Task: estimate the RPBE on rescaled r²SCAN geometries result for a freestanding 0.19-nm-thick (100)-oriented thin film of Rh (Fm-3m, No. 225) (1 atomic layer).
Answer: density of states at the Fermi level 2.06 states/(eV atom)

Task: estimate the r²SCAN on PBEsol geometries result for random substitution of hafnium by molybdenum in hafnium nitride HfN (Fm-3m, No. 225) (2.9 per 100 lattice sites, or 6% of the Hf sites).
Answer: density of states at the Fermi level 0.28 states/(eV atom)

Q: What does PBEsol on rescaled r²SCAN geometries give for a free-standing [001] NW (diameter 0.59 nm) of iridium silicide IrSi (Pnma, No. 62) (12 atoms per repeat, as Ir6Si6) (remark: partly reconstructed from the ideal cut; its moments gain little, and may vanish with more k-points)?
A: The density of states at the Fermi level is 0.403 states/(eV atom).

Task: estimate the r²SCAN on PBEsol geometries result for Ru2Si in amorphous form (melt-quenched) (remark: a learned potential made the glass).
Answer: N(E_F) 0.72 states/(eV atom) and energy above the Pnma crystal 0.165 eV/atom

Q: What does r2SCAN meta-GGA give for a free-standing [100] NW (diameter 0.77 nm) of nickel silicide NiSi (Pnma, No. 62) (20 atoms per repeat, as Ni10Si10) (remark: partly reconstructed from the ideal cut)?
A: The density of states at the Fermi level is 0.482 states/(eV atom).

Task: estimate the DFT (PBEsol) result for random substitution of copper by aluminum in Cu (Fm-3m, No. 225) (12.0 per 100 lattice sites).
Answer: density of states at the Fermi level 0.30 states/(eV atom)

Q: What does DFT (PBEsol) give for random substitution of aluminum by rhenium in intermetallic Al6Re (Cmcm, No. 63) (6.1 per 100 lattice sites, or 7% of the Al sites) (remark: the perfect host distorts too; many defects may have changed form on relaxing)?
A: The density of states at the Fermi level is 0.32 states/(eV atom).

Q: What does PBEsol + non-self-consistent spin-orbit coupling on rescaled r²SCAN geometries give for a free-standing 1.08 nm thick (0001) film of Os (P63/mmc) (5 atomic layers)?
A: The density of states at the Fermi level is 1.16 states/(eV atom).

Q: What does PBEsol on rescaled r²SCAN geometries give for a free-standing 1.48 nm thick (100) film of TiN (Fm-3m) (7 atomic layers)?
A: The density of states at the Fermi level is 0.432 states/(eV atom).

Task: estimate the RPBE on rescaled PBEsol geometries result for a freestanding 0.8-nm-thick (110)-oriented thin film of intermetallic CoAl (Pm-3m, No. 221) (4 atomic layers, with 8.9 F atoms/nm² adsorbed in an ordered layer on the top face).
Answer: electronic density of states D(E_F) per atom of the conducting material 0.799 states/(eV atom)

Task: estimate the DFT (PBEsol) result for random substitution of tungsten by phosphorus in W (Im-3m, No. 229) (3.0 per 100 lattice sites).
Answer: density of states at the Fermi level 0.46 states/(eV atom)

Task: estimate the RPBE on rescaled r²SCAN geometries result for a free-standing [110] NW (diameter 0.76 nm) of Al (Fm-3m, No. 225) (8 atoms per repeat).
Answer: density of states at the Fermi level 0.654 states/(eV atom)

Task: estimate the r²SCAN on PBEsol geometries result for randomly distributed O interstitials in Ti (P63/mmc, No. 194) (3.1 per 100 lattice sites).
Answer: density of states at the Fermi level 0.76 states/(eV atom)

Task: estimate the DFT (PBEsol) result for randomly distributed Al vacancies in intermetallic Al3Nb (I4/mmm, No. 139) (D022 structure, 12.0 per 100 lattice sites, or 16% of the Al sites) (remark: the lattice partly rebuilt itself on relaxing; a cell changed shape, which a film might not allow; not fully relaxed).
Answer: density of states at the Fermi level 0.51 states/(eV atom)

Q: What does r2SCAN meta-GGA give for a free-standing 1.17 nm thick (110) film of Ta (Im-3m) (5 atomic layers)?
A: The density of states at the Fermi level is 1.14 states/(eV atom).

Task: estimate the r2SCAN meta-GGA result for a freestanding 1.18-nm-thick (111)-oriented thin film of Mo (Im-3m, No. 229) (13 atomic layers).
Answer: density of states at the Fermi level 0.629 states/(eV atom)

Q: What does PBEsol on rescaled r²SCAN geometries give for a free-standing 1.85 nm thick (0001) film of WC (P-6m2) (13 atomic layers, both faces W-terminated)?
A: The density of states at the Fermi level is 0.169 states/(eV atom).

Q: What does r²SCAN on PBEsol geometries give for randomly distributed Al vacancies in intermetallic TiAl (P4/mmm, No. 123) (2.9 per 100 lattice sites, or 6% of the Al sites)?
A: The density of states at the Fermi level is 0.81 states/(eV atom).

Q: What does RPBE on rescaled r²SCAN geometries give for a free-standing [2-1-10] NW (diameter 0.79 nm) of vanadium silicide VSi2 (P6222, No. 180) (18 atoms per repeat, as V6Si12) (remark: partly reconstructed from the ideal cut; functionals differ widely on its moments)?
A: The density of states at the Fermi level is 0.474 states/(eV atom).

Task: estimate the r2SCAN meta-GGA result for a free-standing 0.95 nm diameter [2-1-10] nanowire of MoP (P-6m2) (16 atoms per repeat, as Mo8P8) (remark: magnetic here, unlike the bulk, perhaps spuriously).
Answer: density of states at the Fermi level 0.483 states/(eV atom)

Task: estimate the LDA on PBEsol geometries result for random substitution of ruthenium by silicon in Ru (P63/mmc, No. 194) (6.2 per 100 lattice sites).
Answer: density of states at the Fermi level 0.80 states/(eV atom)

Task: estimate the PBEsol + non-self-consistent spin-orbit coupling on rescaled r²SCAN geometries result for a freestanding 0.73-nm-thick (100)-oriented thin film of intermetallic PtAl (P213, No. 198) (6 atomic layers, both faces Al/Pt-terminated and cut 0.92 Å above the next Al/Pt layer).
Answer: density of states at the Fermi level 0.340 states/(eV atom)

Task: estimate the PBEsol on rescaled r²SCAN geometries result for a freestanding 0.33-nm-thick (100)-oriented thin film of titanium silicide TiSi (Pnma, No. 62) (4 atomic layers, both faces Ti-terminated and cut 0.86 Å above the next Si layer).
Answer: density of states at the Fermi level 0.489 states/(eV atom)

Q: What does DFT (PBEsol) give for random substitution of copper by aluminum in intermetallic CuAl (C2/m, No. 12) (6.0 per 100 lattice sites, or 12% of the Cu sites)?
A: The density of states at the Fermi level is 0.25 states/(eV atom).